Calculated properties

amorphous SiO₂ with 4.1×10¹⁴ OH/cm², reaction O-H* + Ru(C6H6)(chd) → O-Ru(C6H6)(chd·H)* (Ru(C6H6)(chd) = (benzene)(1,3-cyclohexadiene)ruthenium) at a full inhibitor layer of acetic acid (bound by AcOH + OH* → C2H3O2* + H2O; 3.4 per nm²), cell footprint 1.45 nm², gas pressure set to 10 Pa | transition-state theory on r²SCAN+rVV10 (remark: not checked against measurements; a spectator ligand has slipped on or left its metal; one patch of a glass that a learned potential made; the product can fall back, so it assumes a further step that takes 1 s; the slab has a lower form; with estimated vibrations) | base-10 logarithm of the per-site net rate in s⁻¹ at 150 °C, assuming no competing reactions: -24.2 | base-10 logarithm of the per-site net rate in s⁻¹ at 250 °C, assuming no competing reactions: -21.8 | base-10 logarithm of the per-site net rate in s⁻¹ at 350 °C, assuming no competing reactions: -20.7